First-principles data

At the hybrid DFT (HSE06) level, the Be(B)–Be(B) pair in h-boron nitride (at the measured lattice, charge +1, spin 3/2, about C1 symmetry, nucleus: Be with 3 N at 1.54 to 1.58 Å, part of the defect, 1.58 Å from the atom with the most spin) shows an isotropic hyperfine coupling constant for ⁹Be of 2.24 MHz, an axial hyperfine constant (A∥ − a_iso)/2 of the ⁹Be nucleus of -0.57 MHz, an e²qQ/h (⁹Be) of 2.41 MHz, an electric field gradient asymmetry parameter of 0.26, a ∫(ρ↑ − ρ↓) dV over the atom's Voronoi cell of 0.011 electrons and an atomic s spin population ρ_s (PAW sphere) of -0.005 electrons.